Simulation summary

- MFM capacitor at V = 0 (film: Pca21 Hf₀.₅Zr₀.₅O₂ (001), both electrodes: Mo (110)), 8 cation planes thick, ordered alloy, bcc Mo strained to fit the film, abrupt single-domain model, polarization counted from cubic fluorite, polarized from bottom to top, with one added O atom between cation planes 3 and 4 from the bottom, one per 79 Å², neutral cell: RPBE on r2SCAN+rVV10 geometries (remark: not checked against measurements) ΔEf(added O), O₂ reference at 0 K, uncorrected 1.90 eV